- ZnRu2Mn (R-3m): r2SCAN magnetic moment per atom 0.0 μB per atom